Task: estimate the r2SCAN+rVV10 result for K2NaLiI4 (Imma, no. 74).
Answer: shortest Li–I bond length 3.12 angstrom, shortest Na–I bond length 3.21 angstrom and shortest K–I bond length 3.41 angstrom

Task: estimate the DFT (r2SCAN) result for Pd3Ag4Au2 (C2/m, no. 12).
Answer: Ag–Ag nearest-neighbor distance 2.80 angstrom, shortest Pd–Au bond length 2.80 angstrom and shortest Pd–Ag bond length 2.81 angstrom

Task: estimate the DFT (r2SCAN) result for Sc2TiCo3 (Cmmm, no. 65).
Answer: shortest Ti–Co bond length 2.56 angstrom and shortest Sc–Co bond length 2.67 angstrom

Q: What does r2SCAN+rVV10 give for C13H9FN4O4 (P-1, no. 2)?
A: The shortest H–N bond length is 1.02 angstrom, the shortest C–H bond length is 1.08 angstrom, the shortest O–N bond length is 1.23 angstrom, the shortest C–N bond length is 1.29 angstrom, the shortest C–F bond length is 1.35 angstrom and the C–C nearest-neighbor distance is 1.36 angstrom.

Task: estimate the DFT (r2SCAN) result for Ba2Pd4Ge3Bi (P-4m2).
Answer: shortest Pd–Ge bond length 2.57 angstrom, shortest Pd–Bi bond length 2.77 angstrom and shortest Ba–Pd bond length 3.43 angstrom

Q: What does DFT (r2SCAN) give for Mg4SnSb (P4/mmm)?
A: The shortest Mg–Sn bond length is 2.91 angstrom and the shortest Mg–Sb bond length is 2.98 angstrom.

Task: estimate the r2SCAN+rVV10 result for C10H14O3 (P21, no. 4).
Answer: shortest H–O bond length 1.02 angstrom, shortest C–H bond length 1.09 angstrom, shortest C–O bond length 1.25 angstrom and C–C nearest-neighbor distance 1.37 angstrom

Task: estimate the r2SCAN+rVV10 result for C12H18N4O (P-1).
Answer: shortest H–O bond length 0.99 angstrom, shortest C–H bond length 1.08 angstrom, shortest C–N bond length 1.33 angstrom and N–N nearest-neighbor distance 1.36 angstrom

Task: estimate the r2SCAN+rVV10 result for Li2AlBr5 (Pnnm, no. 58).
Answer: shortest Al–Br bond length 2.30 angstrom and shortest Li–Br bond length 2.40 angstrom

Task: estimate the DFT (r2SCAN) result for ZrIr4Ga3 (P4/mmm, no. 123).
Answer: shortest Ir–Ga bond length 2.62 angstrom and shortest Zr–Ir bond length 2.78 angstrom

Q: What does DFT (r2SCAN) give for La2Ni3PtP4 (P-4m2, no. 115)?
A: The shortest Ni–P bond length is 2.31 angstrom, the shortest Pt–P bond length is 2.44 angstrom and the shortest La–P bond length is 3.06 angstrom.

Q: What does DFT (r2SCAN) give for CsYHgF6 (Imma, no. 74)?
A: The shortest Y–F bond length is 2.16 angstrom, the shortest Hg–F bond length is 2.20 angstrom and the shortest Cs–F bond length is 2.94 angstrom.

Task: estimate the DFT (r2SCAN) result for Fe2Ni5Pt4 (C2/m).
Answer: shortest Fe–Ni bond length 2.46 angstrom and shortest Ni–Pt bond length 2.54 angstrom

Q: What does DFT (r2SCAN) give for ScNiP (P21/m)?
A: The shortest Ni–P bond length is 2.32 angstrom and the shortest Sc–P bond length is 2.57 angstrom.

Task: estimate the DFT (r2SCAN) result for NbRu3Al2 (P4/mmm, no. 123).
Answer: shortest Ru–Al bond length 2.59 angstrom and shortest Nb–Ru bond length 2.66 angstrom

Task: estimate the DFT (r2SCAN) result for LaCu2GaSi (I4mm).
Answer: shortest Cu–Si bond length 2.40 angstrom, shortest Cu–Ga bond length 2.48 angstrom and shortest La–Cu bond length 3.22 angstrom

Task: estimate the r2SCAN+rVV10 result for Ti4GeTe8 (R3m, no. 160).
Answer: shortest Ge–Te bond length 2.68 angstrom and shortest Ti–Te bond length 2.69 angstrom

Task: estimate the DFT (r2SCAN) result for Fe7RhN2 (Fm-3m, no. 225).
Answer: shortest Fe–N bond length 1.91 angstrom, Fe–Fe nearest-neighbor distance 2.70 angstrom and shortest Fe–Rh bond length 2.70 angstrom

Q: What does DFT (r2SCAN) give for Y3Rh8Sn (R3m)?
A: The Rh–Rh nearest-neighbor distance is 2.62 angstrom, the shortest Y–Rh bond length is 3.02 angstrom and the shortest Rh–Sn bond length is 3.03 angstrom.

Q: What does DFT (r2SCAN) give for Y2CuSb (Amm2, no. 38)?
A: The shortest Cu–Sb bond length is 2.73 angstrom and the shortest Y–Cu bond length is 2.96 angstrom.

Q: What does DFT (r2SCAN) give for BaCuPd2F8 (P-1, no. 2)?
A: The shortest Cu–F bond length is 1.89 angstrom, the shortest Pd–F bond length is 1.96 angstrom and the shortest Ba–F bond length is 2.61 angstrom.

Task: estimate the r2SCAN+rVV10 result for Cu6I5Cl (P3m1, no. 156).
Answer: shortest Cu–Cl bond length 2.29 angstrom and shortest Cu–I bond length 2.57 angstrom

Q: What does DFT (r2SCAN) give for ordered CaIn4.5Ga0.5 (P4/mmm, no. 123)?
A: The shortest In–Ga bond length is 3.21 angstrom, the In–In nearest-neighbor distance is 3.21 angstrom and the shortest Ca–In bond length is 3.29 angstrom.

Q: What does DFT (r2SCAN) give for PbP7 (P21/c, no. 14)?
A: The P–P nearest-neighbor distance is 2.19 angstrom and the shortest Pb–P bond length is 2.84 angstrom.